First-principles data

formula	case	functional	remark	infrared intensity (per cell, field normal to the surface) [km/mol]
monoclinic HfO2(001) after amination, bearing bridging NH2 at 3.8 nm⁻² and bridging OH at 3.8 nm⁻²	band of the antisymmetric N-H stretch of NH2 bonded to two Hf (3 modes per cell) at the reacting site before the step N-H* + HfCl4 → N-HfCl3* + HCl, computational cell 1.1 nm² in area	rev-vdW-DF2	not checked against measurements	3.7
α-cristobalite SiO2(101) with a single-silanol density of 4.9 nm⁻²	band of the symmetric C-H stretch of CH3 bonded to N (4 modes per cell) at the reacting site after the step O-SiMe3* + ZrCp(NMe2)3 → O-Zr(C5H5)(NMe2)2* + SiMe3(NMe2) (earlier: SiMe3(NMe2) binds at O-H and loses NMe2 as HNMe2), computational cell 1.6 nm² in area	r2SCAN+rVV10	not checked against measurements; the product may have lower forms	36
H/Si(110) (H-capped everywhere but the reacting site)	band of the Si-H stretch of SiH bonded to Ge and two Si (2 modes per cell) at the reacting site after the step Si2H6(g) → Si2H5* + H* (at two bonded surface atoms (bare Si and bare Ge)), computational cell 1.3 nm² in area	rev-vdW-DF2	not checked against measurements; the product may have lower forms	8.8
amorphous InGaZnO4 with 6.9 OH per nm²	band of the O-H stretch of weakly hydrogen-bonded OH bonded to Ga (one mode per cell) at the reacting site before the step O-H* + O-ZnEt* → (O)2Zn* + C2H6 (earlier: ZnEt2 binds at O-H and loses Et as C2H6), 1.2 nm² cell	rev-vdW-DF2	not checked against measurements; one small patch, and a learned potential made the glass	4.7